DFT results

Formula & Symmetry & Functional & Formation energy [eV/atom] \\
\hline
tetragonal Fe2Ni3 & No. 139 & r²SCAN & -0.08 \\
trigonal Al4V2O9 & No. 165 & r²SCAN+U & -3.07 \\